Within HSE06 on r2SCAN+rVV10 geometries, a freestanding (100)-oriented cubic fluorite CeO2 (Fm-3m) film 4 cation layers thick (bare) (remark: not checked against measurements; the k-mesh can miss a band edge) is found to have an ionisation energy (mean of both faces) of 7.80 eV, an electron affinity (mean of both faces) of 4.62 eV and a calculated band gap (counting any surface states) of 3.19 eV.
The reaction Co(C2H5)* + Cl* + C2H6(g) → Co(C2H5)2* + HCl(g) at the added Co atom (originally bonded to 4 Cl) on CoCl2(10-14) with one added CoCl2 unit (1.49 nm² cell) was studied in RPBE//r2SCAN+rVV10 (remark: not checked against measurements; another spin state is close in energy; its electronic state is in doubt), where its reaction energy of the ligand's uptake equals 1.73 eV.